Computed values

At the r2SCAN level, tetragonal CrNaCs2F5 in P4/mmm, No. 123 shows a highest magnetic moment on any atom of 2.87 Bohr magnetons, a saturation magnetization of 0.00 T and an E(lowest non-FM order) − E(FM) of -27 meV per magnetic atom. At the r2SCAN level, orthorhombic ZrS2 in Pnma, No. 62 shows a formation energy of -1.6 eV per atom. In the lab, ZrS2 (P-3m1) shows a formation enthalpy of -135.3 kcal/mol, or -1.956 eV/atom (298 K). At the r2SCAN+rVV10 level, cubic InBa2SbO6 in Fm-3m, No. 225 shows a magnetization M of 0.0 μB per atom. At the PBEsol level, CuMnGa4S8 in P1 shows a highest magnetic moment on any atom of 3.48 Bohr magnetons, a saturation magnetization of 0.17 T, an abs((N_↑ − N_↓)/(N_↑ + N_↓)) at EF of 100 % and an E(lowest non-FM order) − E(FM) of 8 meV per magnetic atom. According to r2SCAN+rVV10, Sr2AuBi in Fm-3m (no spin) has a formation energy of -1.0 eV per atom. According to r2SCAN+U, monoclinic Na4Mn2P2O7F6 in P2/c, No. 13 has a compression modulus of 54 GPa. At the r2SCAN level, monoclinic MnCrB8 in P2/m, No. 10 shows a rigidity modulus of 271.4 GPa and a Young's modulus E of 616 GPa. According to r2SCAN, monoclinic Sc4N2S3 in C2/m, No. 12 has a theoretical density of 3.22 g/cc, a formation energy ΔEcp relative to the most competing phases of 43 meV/atom and an atomization energy per atom of 5.99 eV per atom. At the HSE06 level, Tl2Pb2Te3 in Fdd2 shows a computed Eg of 1.0 eV. At the PBE level, monoclinic CdBiO2I in C2/m, No. 12 shows a theoretical density of 7.29 g/cc, a formation energy ΔEcp relative to the most competing phases of 30 meV/atom and an atomization energy per atom of 3.13 eV per atom. According to r2SCAN+rVV10, tetragonal ordered Rb0.5Li0.5MnBi in P4/nmm, No. 129 has a highest magnetic moment on any atom of 4.34 Bohr magnetons, a saturation magnetization of 0.00 T and an E(lowest non-FM order) − E(FM) of -239 meV per magnetic atom. According to r2SCAN, monoclinic PtPd2Li2O7 in C2/m, No. 12 has a mean atomic volume of 11 Å^3/atom. At the r2SCAN level, tetragonal PdNa3H5 in P4/mbm, No. 127 shows a theoretical density of 2.74 g/cc, a formation energy ΔEcp relative to the most competing phases of 19 meV/atom and an atomization energy per atom of 2.40 eV per atom. According to HSEsol, monoclinic AlTlSiTe4 in P2, No. 3 has a magnetization M of 0.0 μB per atom. According to r2SCAN+rVV10, triclinic N2O4 in P-1, No. 2 has a theoretical density of 2.06 g/cc, a formation energy ΔEcp relative to the most competing phases of 13 meV/atom and an atomization energy per atom of 3.72 eV per atom. As measured, N2O4 (solid, Im-3) has a density of 1.979 g/cm³ (78 K). According to r2SCAN, hexagonal ZrBaO3 in P63/mmc, No. 194 has a theoretical density of 5.77 g/cc, a formation energy ΔEcp relative to the most competing phases of 145 meV/atom and an atomization energy per atom of 6.70 eV per atom. In experiments on ZrBaO3 (cubic, Pm-3m), the density is 6.26 g/cm³ (theoretical (X-ray) density). According to r2SCAN+U+rVV10, BaYCo2O5 in P4/mmm has a magnetization M of 0.0 μB per atom. According to r2SCAN+rVV10, SbF3 in Pm-3m has a formation energy of -2.3 eV per atom. Measurements on SbF3 (Ama2) find a formation enthalpy of -903.7 kJ/mol (298 K). At the r2SCAN level, rhombohedral Al2Bi2CaO7 in R32, No. 155 shows a theoretical density of 5.54 g/cc, a formation energy ΔEcp relative to the most competing phases of 80 meV/atom and an atomization energy per atom of 5.20 eV per atom. According to PBE, hexagonal Al2RhB in P63/mmc, No. 194 has a magnetization M of 0.0 μB per atom. According to r2SCANh, trigonal ZnMg2N2 in P3m1, No. 156 has a computed Eg of 1.9 eV. At the r2SCAN+rVV10 level, trigonal ErLiTe2 in P3m1, No. 156 (remark: 4f moments left out) shows a magnetization M of 0.0 μB per atom. At the r2SCAN level, rhombohedral AlInNi3Se2 in R-3m, No. 166 (remark: the magnetic order is undecided) shows a magnetization M of 0.0 μB per atom. According to r2SCAN, CsSCN in Cm has a theoretical density of 2.87 g/cc and an atomization energy per atom of 4.54 eV per atom. Measurements on CsSCN (orthorhombic, Pnma) find a density of 2.98 g/cm³.